cubic zinc(II) selenide, Ni_Zn / HSE06 (remark: this method missed its lab check) / highest stable charge state: 0.00 e / lowest stable charge state: -1 e
unsupported (110) nanosheet comprising 8 cationic layers of m-Hf0.5Zr0.5O2 (P21/c), 1×2 slab model, Hf and Zr on alternating atomic planes, nothing adsorbed / r²SCAN+rVV10 (remark: not checked against measurements) / mean cation–anion bond length in cation layer 7 (numbered from the higher-vacuum-level side): 2.129 Å / mean cation–anion bond length in cation layer 8 (numbered from the higher-vacuum-level side): 2.072 Å
AlF-covered Al-terminated γ-TiAl(110), cell cross-section 1.37 nm^2 / optB88-vdW//rev-vdW-DF2 (remark: not checked against measurements) / mean adsorption energy per adsorbate at 0.7 per nm² (negative values mean binding): -2.02 eV / mean adsorption energy per adsorbate at 2.2 per nm² (negative values mean binding): -1.97 eV / mean adsorption energy per adsorbate at 4.4 per nm² (negative values mean binding): -1.99 eV / mean adsorption energy per adsorbate at 8.8 per nm² (negative values mean binding): -1.98 eV / mean adsorption energy per adsorbate at 9.5 per nm² (negative values mean binding): -1.98 eV
amorphous indium gallium zinc oxide with an atomic ratio of In:Ga:Zn = 1:2:1, O atom (bonded to 1 In and 2 Ga; 3.75 Å from the defect) at an O vacancy (charge 0; the missing O was bonded to 1 In and 2 Ga; nearest metals In at 1.6 Å, Ga at 1.7 Å, Ga at 2.9 Å, In at 3.1 Å and Zn at 3.4 Å) / r2SCAN (remark: such values missed their lab check; a learned potential made the glass; includes a lasting rearrangement of the glass) / ¹⁷O quadrupolar coupling constant C_Q: 6.05 MHz / quadrupole asymmetry parameter η: 0.24
CH2CHCHC/MoSi2(10-11) (hexagonal phase, Si termination) / rev-vdW-DF2 / nearest-neighbour C_ads–Si_surf distance: 1.91 Å / nearest-neighbour C_ads–Mo_surf distance: 2.57 Å / maximum C–C bond distance in the adsorbate: 1.49 Å / maximum C–H bond distance in the adsorbate: 1.11 Å
substitutional Cl at the O site in a-InGaZnO with In:Ga:Zn = 10:1:1, at an O site with original In–O bond lengths of 2.01, 2.12 and 2.14 Å / HSE06 (relaxed in HSE06) (remark: a learned potential made the glass; not checked against measurements; one site in one model) / (+/−) CTL below the CBM: -0.76 eV
low quartz (silicon dioxide), nearest-neighbor As_Si–C_Si pair, q = +1 / r2SCAN / atoms-in-molecules (AIM) charge of one oxygen atom 0.9 Å from the defect's center: -1.08 e / atoms-in-molecules (AIM) charge of one oxygen atom 2.1 Å from the defect's center: -1.36 e / O Bader charge averaged over 2 atoms located 2.4 Å from the center of the defect: -1.38 e / atoms-in-molecules (AIM) charge of one oxygen atom 2.5 Å from the defect's center: -1.36 e / atoms-in-molecules (AIM) charge of one oxygen atom 3.0 Å from the defect's center: -1.36 e / atoms-in-molecules (AIM) charge of one silicon atom 3.2 Å from the defect's center: 3.23 e
[Ni(H2O)6]2+ cation in aqueous media, six-coordinate octahedral, total spin 1 / B3LYP-D4/C-PCM with no outer waters / highest harmonic vibrational frequency: 3821 1/cm
Ru/o-Hf0.5Zr0.5O2/Ru stack in short circuit ((111)-oriented Pca2_1 film, (0001)-oriented metal), 6 cation planes thick, ordered alloy, hcp Ru strained to fit the film, abrupt single-domain model, polarization counted from cubic fluorite, with 1 O added for each outermost cation at its top interface, polarized toward the top interface / r²SCAN+rVV10 (remark: not checked against measurements) / ratio of the out-of-plane polarization in the middle of the film to that of the bulk: 124 %
wurtzite AlN alloyed with Fe at 4.17% of the cation sites, cell and ions relaxed to zero stress, single Al46Fe2N48 SQS cell / r2SCAN (remark: the same calculation in r2SCAN+rVV10 missed its lab check) / electromechanical coupling factor kt²: 6.0 %
CH2C(CH)CH2* dissociation to CH2C(C)CH2* + H* at the (0001) surface of ruthenium / optB88-vdW//rev-vdW-DF2 (remark: the same calculation in rev-vdW-DF2 missed its lab check) / activation barrier relative to the adsorbed reactant: 0.30 eV
rutile TiO2 with 1 Al for Ti and 1 Ta for Ti in 8 formula units, lowest arrangement found, (110) film at 0% biaxial strain, space group Cm, the ideal rutile cell's axes a ≤ b, single domain at 0 K and fixed strain / LDA (remark: the same calculation in r2SCAN+rVV10 missed its lab check; for one orientation of the dopants; the cell is polar, so this may be a frozen ferroelectric's response; undoped rutile TiO2 comes out much too soft) / minimum principal static relative permittivity: 81.4 / intermediate principal static dielectric constant: 92.0 / static dielectric constant κ along the highest-permittivity principal axis: 143